DFT results

Task: estimate the r2SCAN shifted to the HSE06 gap result for Sr-åkermanite (distrontium magnesium disilicate) (No. 113).
Answer: E_onset (direct absorption, α = 1/μm) 6.90 eV, theoretical absorption onset relative to the band gap 0.58 eV, E_onset (direct absorption, α = 10/μm) 7.57 eV, direct contribution to the absorption coefficient at 589 nm 0.00 per μm and limiting efficiency of a 0.5-micrometre-thick solar cell based on the direct absorption spectrum 0.0 %

Q: What does DFT (r2SCAN) give for Gd(OH)S (P21/m)?
A: The energy above hull (E_hull) is 0.0 meV/atom, the energy of cohesion is 5.26 eV/atom and the crystal density is 5.32 g/cm³.